First-principles data

r²SCAN on r²SCAN+rVV10 geometries gives the adsorbed product of the step O-H* + Ru(EtCp)(dmpd) → O-Ru(EtCp)* + Hdmpd (dmpd = 2,4-dimethylpentadienyl) on hydroxylated m-HfO₂(1̄11) slab with 2.3 singly coordinated and 2.3 bridge-bonded OH groups per nm² of surface (θ = 0.76 nm⁻²) (remark: the product may have lower forms) a ΔVL on adsorption with respect to the adsorbate-free substrate of -0.51 eV.
r²SCAN on r²SCAN+rVV10 geometries gives the adsorbed product of the step O-Hf(NEtMe)3* + H2O → O-Hf(NEtMe)2(OH)* + HNEtMe (earlier: Hf(NEtMe)4 binds at O-H and loses NEtMe as HNEtMe) on α-cristobalite SiO₂(101) with 4.9 Q³ silanols/nm² (θ = 0.61 nm⁻²) (remark: the product may have lower forms) a ΔVL on adsorption with respect to the adsorbate-free substrate of -0.28 eV.
r²SCAN on r²SCAN+rVV10 geometries gives the adsorbed product of the step O-H* + Zr(NMe2)4 → O-Zr(NMe2)3* + HNMe2 on hydroxylated α-Al₂O₃ (0001) facet with bridge-bonded OH at a surface concentration of 15.3/nm² (θ = 0.73 nm⁻²) (remark: the product may have lower forms) a ΔVL on adsorption with respect to the adsorbate-free substrate of 0.53 eV.
r²SCAN on r²SCAN+rVV10 geometries predicts that the adsorbed product of the step Si-H* + Ti(NMe2)4 → Si-Ti(NMe2)3* + HNMe2 on Si(100)-(2×1) with the dangling bond of every dimer atom saturated by one H (θ = 0.85 nm⁻²) (remark: the product may have lower forms) has a ΔVL on adsorption with respect to the adsorbate-free substrate of -1.00 eV.
r²SCAN on r²SCAN+rVV10 geometries predicts that reacted Hf(NMe2)4 (turned into C8H25HfN4 (with H from the slab, on O)) on Si₃N₄(0001) (β phase, OH: 6.0 nm⁻², NH: 6.0 nm⁻²) (θ = 0.67 nm⁻²) (remark: the surface is metastable, as it has a lower form; other products may be lower) has a ΔVL on adsorption with respect to the adsorbate-free substrate of -0.64 eV.
r²SCAN on r²SCAN+rVV10 geometries gives reacted ClF3 (split into ClF (on O) and 2 × F (on Zr)) on hydroxylated monoclinic ZrO2(-111), with 4.5 bridging OH per nm² (coverage 0.75 per nm²) (remark: other products may be lower) a ΔVL on adsorption with respect to the adsorbate-free substrate of 0.75 eV.
r²SCAN on r²SCAN+rVV10 geometries predicts that the adsorbed product of the step O-H* + Hf(NMe2)4 → O-Hf(NMe2)3* + HNMe2 on OH-terminated amorphous InGaZnO₄ (6.9 OH nm⁻²) (θ = 0.86 nm⁻²) (remark: one small patch, and a learned potential made the glass; the surface is metastable, as it has a lower form; the product may have lower forms) has a ΔVL on adsorption with respect to the adsorbate-free substrate of -0.32 eV.